DFT results

* cubic hafnium antimonide Hf₃Sb in Pm3̄m, No. 221: BEEF-vdW bulk modulus 116 GPa